DFT results

ordered In₀.₅Al₀.₅N (#122), (110) slab, 4.9-Å-thick slab by BLYP => CBM depth below vacuum 4.01 eV